## SiO2 [C2/c], -0.75% biaxial strain in the (001) plane
PBE results
CBM effective mass: 0.54 m_0
observed: SiO2 (amorphous): electron mass 0.5 m_e (film, tunnelling effective mass, thermally grown thin oxide, Fowler-Nordheim tunnelling)